W7Mo (space group R-3m), (10-14) surface
functional: r2SCAN meta-GGA
surface energy per unit area: 3.65 J/m^2